Calculated properties

HSE06 gives the N_{i} defect in alpha-GaN (charge 0, spin 1/2, about Cs symmetry, nucleus: Ga with 4 N at 1.88 to 1.94 Å, 1.88 Å from the atom with the most spin) (remark: the isotropic part lacks core polarization) an A_iso(⁶⁹Ga) of -76.8 MHz and a Ga-69 dipolar hyperfine constant A_dip (A∥ = A_iso + 2A_dip) of -1.87 MHz.